DFT results

Compound & Symmetry & Functional & Result \\
\hline
F15 Y1 Zr3 & No. 2 & r²SCAN & electron effective mass at 3° from the a axis 11 m_0 \\
Ir1 K4 Rh3 S8 & No. 166 & r²SCAN & electron effective mass in the ab plane 0.40 m_0; electron effective mass along the c axis 1.2 m_0 \\
Ga-1212 (Sr$_{2}$YCu$_{2}$GaO$_{7}$) & - & r²SCAN & electron effective mass along the c axis 0.70 m_0; electron effective mass along the b axis 0.70 m_0; electron effective mass along a 44 m_0 \\
C13H6O4S5 & Cm & r²SCAN+rVV10 & electron effective mass at 5° from the a axis 2.9 m_0; electron effective mass along the b axis 6.3 m_0; electron effective mass at 5° from c* 6.6 m_0 \\
Be1 Cs1 Pu1 S3 & No. 11 & r²SCAN+rVV10 & electron effective mass along the b axis 7.1 m_0 \\
Ge1 Na2 O1 S2 & No. 36 & r²SCAN & electron effective mass along the c axis 0.42 m_0; electron effective mass along a 0.42 m_0; electron effective mass along the b axis 0.50 m_0 \\
B2 Ca1 O6 V1 & No. 2 & r²SCAN+U & electron effective mass m$_{e}$* (2° off the b-axis) 2.3 m_0; electron effective mass along an axis tilted 26 degrees from [10$\bar{1}$] 5.3 m_0; electron effective mass at 17° from c* 13 m_0 \\
Ba1 K2 Se4 Zn2 & No. 12 & r²SCAN+rVV10 & electron effective mass along the b axis 0.25 m_0; electron effective mass at 15° from the a axis 0.27 m_0; electron effective mass at 15° from c* 0.34 m_0 \\